bare NiSi(010), in the setting Pnma, whose b is the shortest axis, surface Si atom (bonded to 4 Ni and Si, and to Cl and Hf of the adsorbate; 0.1 Å below the adsorbate-free surface's top heavy atom) beside intact adsorbed HfCl4, coverage 0.89 per nm² | RPBE ΔSCF on r2SCAN+rVV10 geometries (remark: its lab check passed, but had no case like this; the thin slab distorts; the surface is metastable, as it has a lower form) | Si 2p3/2 core-level binding energy relative to E_F (calibrated against one experimental peak) 100.27 eV | Si 2p3/2 binding energy shift relative to the substrate peak 0.59 eV
gaseous SnF4(OMe2), name: (dimethyl ether)tetrafluorotin | B2GP-PLYP-D3(BJ)//ωB97X-D3(BJ) (remark: not checked against measurements) | vertical IP 12.15 eV | adiabatic ionization energy (cation is a weakly bound complex of fragments) 10.49 eV | EA_vert 0.42 eV | EA_ad (anion is a loosely bound fragment complex) 1.78 eV | vertical electron detachment energy of the weakly bound anionic fragment complex 4.24 eV
otherwise adsorbate-free Si(001)-(2×1) capped by one monolayer of Ge, reaction H* + H* → H2(g) (recombinative desorption) at the two atoms of one dimer (Ge-H and Ge-H), 2.36 nm² supercell | r2SCAN+rVV10 (remark: this method missed its lab check on barriers; a higher saddle may lie on the way; other bonds change too; the surface rearranged as it relaxed) | activation barrier 2.01 eV | reverse activation energy from the adsorbed products 0.81 eV
Al-substituted rutile TiO2 (16-f.u. supercell, 2 Al_Ti, 1 oxygen vacancy), lowest arrangement found, (110) film at -1% biaxial strain, space group Fmm2, the ideal rutile cell's axes a ≤ b, single domain at 0 K and fixed strain | PBEsol (remark: the same calculation in r2SCAN+rVV10 missed its lab check; the rutile cell can't hold a distortion that may lower it; functionals disagree on how polar it is; for one orientation of the dopants; the cell is polar, so this may be a frozen ferroelectric's response; undoped rutile TiO2 comes out much too soft) | lowest principal static dielectric constant 48.5 | intermediate principal static relative permittivity 80.6 | largest eigenvalue of the static dielectric tensor 365